At the r²SCAN level, CoNi [Pnma, #62] shows an ε″ (interband, 3 eV) of 13 and an ε″ (interband, 5 eV) of 4.0.
At the r²SCAN level, K3Si(NO3)F6 [P6_3/mmc, #194] shows a number of electrons in occupied 3p states per K atom of 6.0, an occupied K 3p band centre relative to the VBM of -11.31 eV, a number of electrons in occupied 3p states per Si atom of 0.6, an occupied Si 3p band centre relative to the VBM of -5.90 eV, a number of electrons in occupied 2p states per N atom of 1.8 and an occupied N 2p band centre relative to the VBM of -7.53 eV.
According to r²SCAN, Sc2AuAlC [P4/mmm, #123] has a formation energy from the elements of -0.67 eV atom⁻¹.
At the r²SCAN+rVV10 level, Rb2Y2NpSe6 [C2/m] shows a m_h* along b of 2.5 mₑ and a hole eff. mass (a direction) of 6.5 mₑ.
At the r²SCAN level, Ir-193 Moessbauer spectrometry of Ti2Mn2Ir2GaGe [P-4m2, #115] shows a δ(Ir) relative to metallic Ir of 0.50 mm/s.
At the r²SCAN level, ScZr5P6 [C2/m] shows an average atomic basin volume of scandium from Bader analysis of 10.4 Å³, an average atomic basin volume of zirconium from Bader analysis of 13.6 Å³ and an average atomic basin volume of phosphorus from Bader analysis of 24.0 Å³.
At the r²SCAN+rVV10 level, Fr4BeBi2 [R-3m, #166] shows an average atomic basin volume of francium from Bader analysis of 50.1 Å³, an average atomic basin volume of beryllium from Bader analysis of 7.6 Å³ and an average atomic basin volume of bismuth from Bader analysis of 72.2 Å³.
At the r²SCAN+rVV10 level, Rb2EuBr5 [Pnma, #62] shows a Eu local moment of 6.31 μB.